First-principles data

| Formula | System | expt. | Theory | Density ρ [g/cc] | Nearest-neighbor distance averaged over all atoms [angstrom] | Minimum distance from Hf to its nearest neighbors [angstrom] | Longest Hf–neighbour distance in the first coordination sphere [angstrom] | ε$_{zz}$ (z normal to the (110) plane) [%] |
|---|---|---|---|---|---|---|---|---|
| rocksalt HfN | biaxially strained by +2.4% in the (110) plane | unstrained HfN (Fm-3m): density 14.1 g/cm³ | PBEsol | 13.60 | 2.259 | 2.259 | 2.305 | -1.672 |